Computed values

At the r2SCAN, intrinsic part, bands filled at 300 K level, diplatinum silicide (Pt2Si) (P-62m, hexagonal) shows a r2SCAN spin Hall conductivity with spin polarization parallel to the spin current of 200 ħ/e S/cm and a r2SCAN SHC of 136 ħ/e S/cm.
At the r2SCAN, intrinsic part, bands filled at 300 K level, Pt4Ag (R-3m, rhombohedral) shows a r2SCAN spin Hall conductivity with spin polarization parallel to the spin current of 324 ħ/e S/cm and a r2SCAN SHC of 1732 ħ/e S/cm.
At the r2SCAN, intrinsic part, bands filled at 300 K level, NiPdSi2 (P21/m) shows a r2SCAN spin Hall conductivity with spin polarization parallel to the spin current of 55 ħ/e S/cm and a r2SCAN SHC of 22 ħ/e S/cm.
At the r2SCAN, intrinsic part, bands filled at 300 K level, SbTeS3 (P21/m, monoclinic) shows a r2SCAN spin Hall conductivity with spin polarization parallel to the spin current of 145 ħ/e S/cm and a r2SCAN SHC of 2 ħ/e S/cm.
At the r2SCAN, intrinsic part, bands filled at 300 K level, Y2Th (R-3m, rhombohedral) shows a r2SCAN spin Hall conductivity with spin polarization parallel to the spin current of 151 ħ/e S/cm and a r2SCAN SHC of 239 ħ/e S/cm.
According to r2SCAN, intrinsic part, bands filled at 300 K, Cu2GeTe2Se (Imm2) has a r2SCAN spin Hall conductivity with spin polarization parallel to the spin current of 23 ħ/e S/cm and a r2SCAN SHC of 67 ħ/e S/cm.
According to r2SCAN, intrinsic part, bands filled at 300 K, Th3IrTe2 (C2/m, monoclinic) has a r2SCAN spin Hall conductivity with spin polarization parallel to the spin current of 202 ħ/e S/cm and a r2SCAN SHC of -299 ħ/e S/cm.
At the r2SCAN, intrinsic part, bands filled at 300 K level, ThWB4 (Cmmm, orthorhombic) shows a r2SCAN spin Hall conductivity with spin polarization parallel to the spin current of 170 ħ/e S/cm and a r2SCAN SHC of -26 ħ/e S/cm.
According to r2SCAN, intrinsic part, bands filled at 300 K, Y3Ni2Ge3 (Cmcm, orthorhombic) has a r2SCAN spin Hall conductivity with spin polarization parallel to the spin current of 26 ħ/e S/cm and a r2SCAN SHC of 22 ħ/e S/cm.
According to r2SCAN, intrinsic part, bands filled at 300 K, La4Bi2O (I4/mmm, tetragonal) has a r2SCAN spin Hall conductivity with spin polarization parallel to the spin current of 17 ħ/e S/cm and a r2SCAN SHC of -161 ħ/e S/cm.
According to r2SCAN, intrinsic part, bands filled at 300 K, Ti3ON (R3c, rhombohedral) has a r2SCAN spin Hall conductivity with spin polarization parallel to the spin current of 37 ħ/e S/cm and a r2SCAN SHC of -66 ħ/e S/cm.
According to r2SCAN, intrinsic part, bands filled at 300 K, ScTeSe (Cmcm, orthorhombic) has a r2SCAN spin Hall conductivity with spin polarization parallel to the spin current of 20 ħ/e S/cm and a r2SCAN SHC of 16 ħ/e S/cm.
At the r2SCAN, intrinsic part, bands filled at 300 K level, 4Hb-tantalum disulfide shows a r2SCAN spin Hall conductivity with spin polarization parallel to the spin current of 25 ħ/e S/cm and a r2SCAN SHC of -26 ħ/e S/cm.
According to r2SCAN, intrinsic part, bands filled at 300 K, Th3Ge2 (P4/mbm, tetragonal) has a r2SCAN spin Hall conductivity with spin polarization parallel to the spin current of 209 ħ/e S/cm and a r2SCAN SHC of -330 ħ/e S/cm.
At the r2SCAN, intrinsic part, bands filled at 300 K level, AlTa4Te8 (F-43m, cubic) (remark: without its moments) shows a r2SCAN spin Hall conductivity with spin polarization parallel to the spin current of 0 ħ/e S/cm and a r2SCAN SHC of 55 ħ/e S/cm.
At the r2SCAN, intrinsic part, bands filled at 300 K level, Nb5S4 (I4/m, tetragonal) shows a r2SCAN spin Hall conductivity with spin polarization parallel to the spin current of 123 ħ/e S/cm and a r2SCAN SHC of -79 ħ/e S/cm.
According to r2SCAN, intrinsic part, bands filled at 300 K, HfZr2N (Cmc21, orthorhombic) has a r2SCAN spin Hall conductivity with spin polarization parallel to the spin current of 190 ħ/e S/cm and a r2SCAN SHC of -27 ħ/e S/cm.
According to r2SCAN, intrinsic part, bands filled at 300 K, MgHf3N4 (Pm-3m, cubic) has a r2SCAN spin Hall conductivity with spin polarization parallel to the spin current of 0 ħ/e S/cm and a r2SCAN SHC of -78 ħ/e S/cm.
According to r2SCAN, intrinsic part, bands filled at 300 K, Ti5O2 (C2/c, monoclinic) has a r2SCAN spin Hall conductivity with spin polarization parallel to the spin current of 52 ħ/e S/cm and a r2SCAN SHC of -82 ħ/e S/cm.
According to r2SCAN, intrinsic part, bands filled at 300 K, TiMo3 (Immm, orthorhombic) has a r2SCAN spin Hall conductivity with spin polarization parallel to the spin current of 87 ħ/e S/cm and a r2SCAN SHC of -195 ħ/e S/cm.
At the r2SCAN, intrinsic part, bands filled at 300 K level, Hf2AlSi2 (Immm, orthorhombic) shows a r2SCAN spin Hall conductivity with spin polarization parallel to the spin current of 441 ħ/e S/cm and a r2SCAN SHC of -640 ħ/e S/cm.
At the r2SCAN, intrinsic part, bands filled at 300 K level, SbTeSe3 (P-1, triclinic) shows a r2SCAN spin Hall conductivity with spin polarization parallel to the spin current of 4 ħ/e S/cm and a r2SCAN SHC of 1 ħ/e S/cm.
According to r2SCAN, intrinsic part, bands filled at 300 K, Sr4Nb3O10 (I4/mmm, tetragonal) has a r2SCAN spin Hall conductivity with spin polarization parallel to the spin current of 9 ħ/e S/cm and a r2SCAN SHC of 38 ħ/e S/cm.
According to r2SCAN, intrinsic part, bands filled at 300 K, Ca5Zn3 (I4/mcm, tetragonal) (remark: without its moments) has a r2SCAN spin Hall conductivity with spin polarization parallel to the spin current of 38 ħ/e S/cm and a r2SCAN SHC of 90 ħ/e S/cm.
According to r2SCAN, intrinsic part, bands filled at 300 K, RbPtAg (Pc, monoclinic) has a r2SCAN spin Hall conductivity with spin polarization parallel to the spin current of 607 ħ/e S/cm and a r2SCAN SHC of 358 ħ/e S/cm.
According to r2SCAN, intrinsic part, bands filled at 300 K, RbRh2As2 (I4/mmm, tetragonal) has a r2SCAN spin Hall conductivity with spin polarization parallel to the spin current of 69 ħ/e S/cm and a r2SCAN SHC of 27 ħ/e S/cm.
At the r2SCAN, intrinsic part, bands filled at 300 K level, Ta3AlB8 (P6/mmm, hexagonal) shows a r2SCAN spin Hall conductivity with spin polarization parallel to the spin current of 120 ħ/e S/cm and a r2SCAN SHC of -457 ħ/e S/cm.
According to r2SCAN, intrinsic part, bands filled at 300 K, Hf3Si2 (P4/mbm, tetragonal) (remark: two meshes differ by 8) has a r2SCAN spin Hall conductivity with spin polarization parallel to the spin current of 10 ħ/e S/cm.
At the r2SCAN, intrinsic part, bands filled at 300 K level, NiPdSn2 (P21/m, monoclinic) shows a r2SCAN spin Hall conductivity with spin polarization parallel to the spin current of 82 ħ/e S/cm and a r2SCAN SHC of 175 ħ/e S/cm.
At the r2SCAN, intrinsic part, bands filled at 300 K level, ScSeS (Cmcm, orthorhombic) shows a r2SCAN spin Hall conductivity with spin polarization parallel to the spin current of 11 ħ/e S/cm and a r2SCAN SHC of -5 ħ/e S/cm.
According to r2SCAN, intrinsic part, bands filled at 300 K, Hf3SiC (Cmcm) has a r2SCAN spin Hall conductivity with spin polarization parallel to the spin current of 79 ħ/e S/cm and a r2SCAN SHC of -161 ħ/e S/cm.
According to r2SCAN, intrinsic part, bands filled at 300 K, SrGaGe (P63/mmc) has a r2SCAN spin Hall conductivity with spin polarization parallel to the spin current of 11 ħ/e S/cm and a r2SCAN SHC of 13 ħ/e S/cm.